Calculated properties

HSE06 predicts that Ag2SiP2 in I-42d (temperature: 300) has a lattice thermal conductivity along c at 300 K by the Boltzmann equation in HSE06 of 1.07 W/(m K).

HSE06 predicts that tetragonal MgZn4Te5 in I-4 (temperature: 300) has a lattice thermal conductivity along c at 300 K by the Boltzmann equation in HSE06 of 14.04 W/(m K).

HSE06 gives Tb2TeS2 in Pnma (temperature: 300) a lattice thermal conductivity along c at 300 K by the Boltzmann equation in HSE06 of 1.60 W/(m K).

HSE06 gives Cu2HgIn2S5 in Cm (temperature: 300) a lattice thermal conductivity along c at 300 K by the Boltzmann equation in HSE06 of 1.71 W/(m K).

HSE06 predicts that trigonal Ba2MgH6 in P-3m1 (temperature: 300) has a lattice thermal conductivity along c at 300 K by the Boltzmann equation in HSE06 of 5.61 W/(m K).

HSE06 predicts that orthorhombic SrCaMgAs2 in Cmc21 (temperature: 300) has a lattice thermal conductivity along c at 300 K by the Boltzmann equation in HSE06 of 2.60 W/(m K).

HSE06 gives CuInSeS in Cc (temperature: 300) a lattice thermal conductivity along c at 300 K by the Boltzmann equation in HSE06 of 6.55 W/(m K).

HSE06 gives MgHgTe2 in I-42d (temperature: 300) a lattice thermal conductivity along c at 300 K by the Boltzmann equation in HSE06 of 1.21 W/(m K).